Calculated properties

We ran DFT-r2SCAN on a neutral vacant P site (Va_P) in tetragonal neodymium rhodium phosphide NdRh2P2 in P4/nmm, no. 129 (2b site (0.75, 0.25, 0.5), under P-rich conditions) and found that its energy of formation is 1.20 eV.
We ran DFT-r2SCAN on a neutral vacant Ga site (Va_Ga) in monoclinic ordered Ga0.25Al0.75N in Pm, no. 6 (Ga-rich conditions) and found that its energy of formation is 7.54 eV.
When a neutral vacant Pt site (Va_Pt) in tetragonal intermetallic TaPt9In2 in P4/mmm, no. 123 (2e (0, 0.5, 0.5), Pt-rich environment) is calculated with DFT-r2SCAN, the energy of formation is 1.04 eV.
When a neutral vacant H site (Va_H) in orthorhombic C3H5NO2SZn in P212121, no. 19 (under H-rich growth conditions, 4a site at x = 0.16, y = 0.82, z = 0.94) is calculated with r²SCAN+rVV10, the energy of formation is 1.63 eV.